Calculated properties

ZnInPTe in R3m by HSE06 with spin-orbit coupling where it matters, averaged at 300 K, over all directions -> average effective mass of holes with the HSE06 hybrid functional 0.36 m_0
TaScCa2O6 in P2_1/c, no. 14 by PBEsol -> mass per unit volume 5.54 g/cc, formation energy ΔEcp relative to the most competing phases -27 meV/atom
Ca2SnO4 (calcium orthostannate) in Pbam, no. 55, cobalt interstitial by r2SCAN (remark: with the framework broken) -> binding energy (BE) of one additional Co atom -3.92 eV
ordered Zr0.5Ti0.5B in Amm2, no. 38 by r2SCAN (remark: the magnetic order is undecided) -> total magnetic moment per atom 0.06 μB/atom
SrLaInO4 in Pca21, (110) surface by r2SCAN -> E_surf 1.14 J/m2
GaCdSbTe in R3m, no. 160, elements: metals by r2SCAN+rVV10 -> lowest formation energy of an AB + BA antisite defect pair 0.38 eV
Sb2OSe2 in C2/m, no. 12 by HSE06+D3 -> calculated Eg 1.25 eV
monoclinic AlNbO4 in C2/m by r2SCAN+rVV10 -> mass per unit volume 4.35 g/cc, formation energy ΔEcp relative to the most competing phases 6 meV/atom, E_coh 6.78 eV/atom
CsCl-type zirconium cobalt (211) surface by r2SCAN -> E_surf 2.18 J/m2
stishovite (silicon dioxide) by r2SCAN -> acceptor ionisation energy in the hydrogen-like model 261.1 meV, acceptor Bohr radius 2.8 Å, donor level depth EC − ED (hydrogenic model) 72.3 meV, hydrogenic donor radius 9.4 Å, ε_static (point-charge screening) 10.5
RhTe2 in Pa-3 by r2SCAN -> incompressibility 103 GPa
Os2KO6 (001) surface in P-1, no. 2 by r2SCAN+rVV10 -> E_surf 0.70 J/m2
Hf2Sb3Te (20-1) surface in Cm, no. 8 by RPBE -> Ead of O using RPBE -0.94 eV, ΔE_ads(CO) at the RPBE level -0.88 eV, RPBE adsorption energy of O relative to that of CO -0.06 eV
La2Zn5In in Amm2 by PBEsol -> G 42 GPa, elastic modulus 105 GPa
Al3Pd in P2_1/m, no. 11 by r2SCAN -> G 41 GPa, elastic modulus 109 GPa
Ga16Ge8OS7 (114) surface in I-4, no. 82 by r2SCAN -> E_surf 0.68 J/m2
PbGe7 in P-43m, no. 215 by r2SCAN -> total magnetic moment per atom 0.00 μB/atom
Sc5Se2 (31-1) surface in C2/c, no. 15 by r2SCAN -> E_surf 1.12 J/m2
CsCl-type CdNd by r2SCAN -> incompressibility 52 GPa
IrY2O6 in P321, no. 150, neutral oxygen vacancy, O-rich chemical potentials by r2SCAN -> ΔEf 2.73 eV
Cu16Zn8Sn7SiS32 in Cm by r2SCANh -> calculated Eg 1.26 eV
Mn3ZnTe4 in P-43m, no. 215 by r2SCAN+rVV10 -> incompressibility 44 GPa
AlZr3N in Cmcm, no. 63 by r2SCAN -> average volume per atom 17.5 Å3/atom
WTaN (001) surface in P4/nmm, no. 129 by r2SCAN -> vacuum work function 2.60 eV
Al8Mg9Ca3Si12O48 (010) surface in C2, no. 5 by r2SCAN (remark: perhaps lowered by a distortion) -> E_surf 1.91 J/m2
BeO (beryllia) in Pm-3n, no. 223 by r2SCAN+rVV10 -> effective mass of electrons 0.54 m_0
AlPO4 (aluminum orthophosphate) in P2_1, no. 4 by r2SCAN -> incompressibility 17 GPa; vs expt.: AlPO4 (berlinite, P3121): bulk modulus 36 GPa (single crystal, isothermal, pressure derivative assumed 4, static compression)
Al2ErSi2 in P-3m1, no. 164 by r2SCAN -> mass per unit volume 4.71 g/cc, formation energy ΔEcp relative to the most competing phases 3 meV/atom, electronic density of states at the Fermi level N(EF) 0.29 per eV per atom
NaGaGeS4 in P21/c, (100) surface by r2SCAN+rVV10 -> ionisation energy I at the semilocal level 6.90 eV, EA (semi-local DFT) 3.85 eV
CuSbAs2 (211) surface in I-42d, no. 122 by r2SCAN+rVV10 -> E_surf 0.66 J/m2
LiY(CO3)2 in I-42d by r2SCAN -> formation enthalpy -2.30 eV/atom
Sc7LuLa8O24 (11-1) surface in P-1, no. 2 by r2SCAN -> E_surf 1.30 J/m2